Computed values

Task: estimate the optB88-vdW result for a Co-on-Ni substitution (site 1 of 2) in G-phase Al16Ni7Ti6 (1 in 7).
Answer: DOS within ~0.4 eV of EF 0.428 states/eV per atom

Task: estimate the vdW-DF2 result for MgMnNNi2 (space group P4/mmm, no. 123).
Answer: DOS within ~0.4 eV of EF 0.794 states/eV per atom, spin polarization P close to the Fermi level -8.18 % and maximum spin magnetic moment on a single atom 2.024 μB

Q: What does r2SCAN+D3(BJ) give for SbScSe3 (space group R3m, no. 160) (remark: doubtful)?
A: The me* is 0.73 m_e.

Task: estimate the DFT-HSE06 result for a (100) film of Co2PtSi2 (about 13 Å thick (on the ordered crystal's own axes)).
Answer: calculated E_gap 0.0 eV

Q: What does DFT-r2SCAN give for the (001) face of CdHg2O6Se (space group P-1, no. 2) (13.9 Å film)?
A: The calculated E_gap is 1.7 eV.

Task: estimate the r2SCAN+rVV10 result for a neutral native K interstitial in Cr2GaKO8 (space group C2/m, no. 12) (36-atom cell) (remark: doubtful: differences from other cells or methods may come from unequal k-meshes, smearings or other settings).
Answer: maximum spin magnetic moment on a single atom 0.301 μB

Q: What does DFT-PBEsol give for the (11-20) face of HfNTi (space group P3m1, no. 156) (12.4 Å film)?
A: The calculated E_gap is 0.0 eV.

Task: estimate the MACE-MPA-0 (machine-learned potential) result for AlCoCuNi (space group F-43m, no. 216).
Answer: E_f -0.3 eV atom⁻¹

Task: estimate the SevenNet-l3i5 (machine-learned potential) result for an Ag-on-Hg substitution (next to 2 Se and 2 Te) in Cd3Hg2Se4Te (space group P1, no. 1) (1 in 6).
Answer: substitution energy E_sub 0.3 eV

Q: What does DFT-r2SCAN give for 2H-AsIn?
A: The lattice parameter a is 4.311 Å and the c-axis lattice parameter is 7.082 Å.
When AsIn (P63mc) is measured, a = 4.274 Å (wurtzite).

Q: What does PBEsol+D3(BJ) give for the (010) face of AlAsCa2Ge (space group P2_1/m, no. 11) (16.9 Å film)?
A: The EA is 3.2 eV.

Q: What does DFT-r2SCAN give for Fe substituting for Pt in PtCu3 (space group Pm-3m) (11.1% Fe)?
A: The DOS within ~0.4 eV of EF is 0.443 states/eV per atom, the spin polarization P close to the Fermi level is -22.59 %, the total magnetic moment per cell is 3.828 μB and the maximum spin magnetic moment on a single atom is 3.198 μB.